Calculated properties

At the GAM level, a (110) slab of Cd3HgO4 (Pmn21, no. 31) (9.6 Å film) shows an ionization potential (IP) of 5.86 eV.
At the HISS level, a neutral Ge vacancy in a sheet of Ge6SnSe8 (30-atom cell) shows an ionization potential (IP) of 6.00 eV.